Simulation summary

| Compound | Case | Functional | Remark | Minimum bond distance r_min(Al–N) [angstrom] | Longest Al-N bond distance [angstrom] |
|---|---|---|---|---|---|
| AlN(0001), with three F for every four top Al atoms | surface Al atom (bonded to 3 N; 2.1 Å below the adsorbate-free surface's top heavy atom) beside intact adsorbed AlMe3, coverage 1.00 per nm² | r²SCAN+rVV10 | the slab has an unscreened polarization field; a bond of the surface opens | 1.82 | 1.83 |